Computed values

Q: What does r2SCAN+rVV10 give for the reaction SiH2Cl2(g) → SiHCl2* + H* (dissociative adsorption) at the two atoms of one dimer (bare Si and bare Si) on 2×1-reconstructed clean Si(001) surface at +3.0% biaxial in-plane strain (2.51 nm² surface cell) (remark: not checked against measurements)?
A: The E_ads before reaction (negative = bound) is -0.44 eV and the overall reaction energy, from the separated reactants to the product is -2.45 eV.

Q: What does rev-vdW-DF2//r2SCAN+rVV10 give for the etch step (*O)2(*S)SiF + H(g) → (*O)(*S)SiF• + *OH (H• breaking the Si-O back bond, from the O side; S in place of one of the site's O neighbours) on OH-terminated α-cristobalite SiO2(101) (4.9 single silanols/nm²) (1.63 nm² surface cell) (remark: not checked against measurements)?
A: The E_ads before reaction (negative = bound) is -0.08 eV, the reaction energy ΔE_r from the isolated reactants to the product is 0.52 eV and the minimum ΔE_rxn over the sites sampled (separated reactants → product) is 0.34 eV.